DFT (PBE) predicts that hexagonal LaB2 (space group P6/mmm) has a lowest ω_opt(Γ) (< 0 if imaginary) of 275.2 cm-1.